compound; space group; system; experimental value; theory; result
GeSi2As; R-3m, no. 166; -; -; HSE06; computed min. direct gap 0.88 eV
ScBiSe; P4/nmm, no. 129; -; -; r2SCAN+rVV10; "transport spin polarization (negative if minority spins dominate) 0.00 %; √⟨v_F²⟩ 7.30 10⁵ m/s; lowest plasma frequency ω_p along any direction 1.44 eV; ρλ product 15.3 10⁻¹⁶ Ω m²; minimum ρλ over the transport axes 10.6 10⁻¹⁶ Ω m²; (ρλ)_max (worst axis) 134.3 10⁻¹⁶ Ω m²"
GaNdSrGeO6; P2_1, no. 4; -; -; r2SCAN; E_form -2.71 eV atom⁻¹
W3NaTe3; P6_3/m, no. 176; -; -; r2SCAN+rVV10; bulk modulus K 42 GPa
SnGa2ZnN4; P-42m, no. 111; -; -; r2SCAN; bulk modulus K 175 GPa
HgGeS; Pmn21; -; -; r2SCAN+rVV10; "theoretical density 6.90 g/cm^3; energy above the lowest-energy combination of other phases 55 meV/atom; energy of cohesion 2.75 eV atom⁻¹"
Ga2ZnCuBa8N8; P-1, no. 2; -; -; optB86b-vdW; E_form -0.61 eV atom⁻¹
hcp Co (10-10) surface; -; -; Co (β (HCP), P63/mmc): mean surface energy = 2.1 J/m²; r2SCAN; γ_surf 2.37 J/m^2
Rh3GaO6; R3, no. 146; temperature: 900, bands: hse06, carriers: electrons, doping: 19; -; strained cells' levels (r2SCAN, without spin-orbit coupling); deformation potential Ξ of the conduction band 5.5 eV
NbTi4C3N2; C2/m, no. 12; -; -; r2SCAN; net spin moment 0.00 μB/atom
Ni4CuO5; Cmcm, no. 63; -; -; r2SCAN+U; E_form -1.13 eV atom⁻¹
RbGeF3; Pna2_1, no. 33; -; -; r2SCAN; bulk modulus K 12 GPa
Ge4Mo3N9; Pm, no. 6; -; -; r2SCAN; "intermediate-to-maximum principal plasma frequency ratio 0.58; total solar absorptance of a smooth, flat surface 70 %; visible light transmission (VLT) at 200 nm film thickness 1 %; plasmonic quality factor −ε_1/ε_2 at 555 nm 0.00; reflectance R at λ = 555 nm 31 %; polarization contrast in reflectance at 555 nm 8 points"
MgS; F-43m, no. 216; temperature: 300, grain: 20; -; Boltzmann equation in PET-MAD, on a structure that the potential relaxed and DFT didn't; "ratio of coherences' conductivity κ_C to total lattice thermal conductivity at room temperature (Boltzmann equation, machine-learned force field) 0.76 %; relative contribution of four-phonon processes to the scattering of heat-carrying modes at room temperature, from the Boltzmann transport equation with a machine-learned potential 12.1 %; phonon mean-free-path at a normalised accumulated thermal conductivity of 0.5 at room temperature (Peierls–Boltzmann equation, ML interatomic potential) 68.3 nm; lattice thermal conductivity along the a axis at room temperature from the Boltzmann transport equation with a machine learning interatomic potential 47.08 W/mK; b-axis lattice thermal conductivity at room temperature (machine-learned interatomic potential, phonon BTE) 47.08 W/mK; lattice thermal conductivity κ_L in the c direction at room temperature from the phonon BTE with a machine learning interatomic potential 47.08 W/mK"
6H-SiC; P6_3mc, no. 186; -; thermal conductivity = 5 W/(cm K) (6H, 300 K); Boltzmann equation in r2SCAN; "anisotropy factor κ_lat(max)/κ_lat(min) at room temperature from the BTE with the r2SCAN meta-GGA 1.57; lattice thermal conductivity along the least conductive direction at room temperature (BTE, r2SCAN) 267.52 W/mK; mean relative phonon linewidth at room temperature (r2SCAN) 0.1 %; direction-averaged lattice contribution to the thermal conductivity at room temperature from Boltzmann transport theory at the r2SCAN level 369.78 W/mK"
Ge2ON2; Cmc21; -; -; r2SCAN; "modulus of rigidity (G) 66 GPa; Young's modulus E 157 GPa"